Simulation summary

Crystal & Symmetry & Case & experiment & Theory & Remark & Theoretical bandgap energy [eV] \\
\hline
MgCd3Zn2S6 & P3m1 & -2% biaxial strain in the (11-20) plane & - & revM06 & - & 3.96 \\
tetragonal La$_2$NiGa$_{10}$ & #139 & (100)-plane biaxial strain: +2% & - & PBEsol+DMFT & - & 0.00 \\
monoclinic ordered Hf$_{0.5}$Zr$_{0.5}$Se$_2$ & #10 & - & - & HSE & - & 1.06 \\
Cd2Zn4S5Te & P3 & -1.5% biaxial strain in the (0001) plane & - & r²SCAN & - & 2.09 \\
monoclinic TiGeO$_4$ & #12 & - & - & DFT-LDA & - & 2.61 \\
Mg3Sn3Se2Te4 & C2/m & +2% uniaxial strain along [001] & - & r²SCAN & - & 0.23 \\
monoclinic C$_{12}$H$_{12}$S$_4$ & #14 & under an applied pressure of 3 GPa & - & DD-RSH-CAM & - & 2.77 \\
tetragonal lithium aluminum telluride & #122 & cell parameters taken from LiGaTe$_2$ & - & GW (G0W0 from PBE) & - & 3.22 \\
tetragonal Pb$_4$SnSTe$_4$ & #139 & - & - & EV93 & - & 0.61 \\
tetragonal MgPbSe$_2$ & #122 & - & - & SCAN & - & 1.26 \\
corundum-type In2O3 & R-3c & -3% uniaxial strain along [1-100] & unstrained In2O3 (corundum (α), R-3c): optical gap 3.7 eV & HSE & - & 2.75 \\
trigonal Ga$_2$NSb & #156 & - & - & HSEsol & - & 0.00 \\
monoclinic AgCdAlTe$_3$ & #8 & - & - & MS0 & - & 0.77 \\
cubic Ta$_3$Ag & #223 & - & - & DFT-LDA & - & 0.00 \\
rhombohedral Y$_3$ScO$_6$ & #146 & uniaxially strained by -0.8% along [0001] & - & GGA-PBEsol & - & 4.49 \\
monoclinic Pt$_2$ZnSi & #11 & - & - & r²SCAN-L & - & 0.00 \\
rhombohedral Na$_2$LiAg$_3$C$_6$ & #155 & - & - & HSE & doubtful: two programs disagree under PBEsol & 3.23 \\
monoclinic Na$_2$MgZrSeS$_3$ & #12 & C2/m configuration, 50% heteroatomic pairs & - & HSE12s & - & 1.91 \\
trigonal ordered CdS$_{0.5}$Se$_{0.5}$ & #156 & - & - & GGA-PBEsol & - & 0.63 \\
Hf4Ta4MnFe7 & P-43m & - & - & GGA-PBEsol & - & 0.00 \\
monoclinic AuRhS$_2$ & #13 & - & - & vdW-DF3-opt1 & - & 0.18 \\
C6H6N2O4S & Cc & - & - & HSE06+D3 & - & 3.93 \\
monoclinic MgCdZnSe$_2$S & #4 & - & - & GGA-PBEsol & - & 1.53 \\
Cd3S2Te & Cm & +3% biaxial strain in the (001) plane & - & GW (G0W0 from PBEsol) & - & 1.05 \\
triclinic C$_{22}$H$_{12}$N$_2$O$_2$S & #2 & under an applied pressure of 3 GPa & - & HSE06+D3(BJ) & - & 1.18 \\
cubic Pb$_2$AlNbO$_6$ & #225 & uniaxially strained by +2.4% along [110] & - & HSE & - & 3.47 \\
tetragonal In$_7$P$_5$As$_2$ & #119 & (100)-plane biaxial strain: +3% & - & SCAN+rVV10 & doubtful: the gap is so narrow that the bands may be crossed or inverted & 0.11 \\
trigonal SrPbH$_2$O$_2$ClBr & #156 & - & - & B1WC & - & 4.07 \\
orthorhombic ordered ZnSe$_{0.125}$Te$_{0.875}$ & #25 & +1.2% shear deformation between [100] and [001] & - & HSE & - & 1.97 \\
orthorhombic MoAl$_2$SbO$_8$ & #65 & cell parameters taken from MoIn$_2$SbO$_8$ & - & PBEsol+DMFT & - & 0.00 \\
tetragonal Nb$_4$Ir$_4$Ga$_2$BiSb & #82 & +4.5% shear deformation between [110] and [001] & - & r²SCANh+SOC & - & 1.09 \\
rhombohedral ordered Cd$_{0.25}$Mg$_{0.75}$O & #166 & - & - & PBEsol+SOC & - & 2.29 \\